Simulation summary

compound  case  functional  remark  result
bare Cu(111)  ordered monolayer of the phosphonic acid C6H7O3P (R-PO(OH)2 → RPO3* + H2, R = phenyl), 4.55 molecules per nm², 2 per cell  r2SCAN+rVV10 on rev-vdW-DF2 geometries  not checked against measurements  reaction energy per molecule (from the uncoated surface and the gas, negative if favourable) -1.42 eV; work function of the uncoated surface 4.96 eV
(110) face of bare tungsten  ordered monolayer of the sulfonic acid C10H5F17O3S (R-SO3H → RSO3* + ½ H2, R = 1H,1H,2H,2H-perfluorodecyl), surface density 2.36 molecules per nm², 1 in each cell  rev-vdW-DF2  not checked against measurements  reaction energy per molecule (from the uncoated surface and the gas, negative if favourable) -3.01 eV; reaction energy per area (from the uncoated surface and the gas, negative if favourable) -7.1 eV/nm²; work function of the uncoated surface 5.05 eV
bare monoclinic HfO2(-111)  ordered monolayer of the amine C6H7N (R-NH2 → RNH2*, R = phenyl), 2.29 molecules per nm², 1 per cell  optB88-vdW on rev-vdW-DF2 geometries  not checked against measurements  reaction energy per molecule (from the uncoated surface and the gas, negative if favourable) -1.83 eV
OH-terminated α-Al2O3(0001) with a bridging OH density of 15.3 nm⁻²  ordered monolayer of the silanetriol C12H28O3Si (O-H* + R-Si(OH)3 → O-Si(OH)2R* + H2O, R = dodecyl), surface density 3.41 molecules per nm², 2 in each cell  BEEF-vdW on rev-vdW-DF2 geometries  not checked against measurements; the silanes aren't cross-linked  reaction energy per molecule (from the uncoated surface and the gas, negative if favourable) -0.68 eV